Simulation summary

transition-state theory on optB88-vdW//r²SCAN+rVV10 predicts that bis(ethylbenzene)molybdenum adsorbed on a full inhibitor layer of butylphosphonic acid (bound by BuPO3H2 + OH* → PC4H10O3* + H2O; 3.4 per nm²), less one molecule per cell, on a-SiO2 (4.1 OH/nm²) (1.45 nm² cell) (remark: not checked against measurements; a better pose may have been missed; one patch of a glass that a learned potential made; the slab has a lower form; with estimated vibrations) has an Arrhenius activation energy for molecular desorption (250 °C) of 1.20 eV, a decadic logarithm of the molecular desorption rate constant in s⁻¹ at 150 °C of 4.1, a decadic logarithm of the molecular desorption rate constant in s⁻¹ at 250 °C of 6.8 and a decadic logarithm of the molecular desorption rate constant in s⁻¹ at 350 °C of 8.7.